DFT results

We ran MACE-MPA-0 (machine-learned potential) on Be2CdZnS4 (space group P3m1, No. 156) (remark: without LO-TO splitting) and found that its maximum zone-center phonon frequency (no LO-TO splitting) is 558 1/cm.
We ran HSE06 hybrid DFT on chalcopyrite copper gallium sulfide (space group I-42d, No. 122) and found that its ΔEf is -0.7 eV atom⁻¹.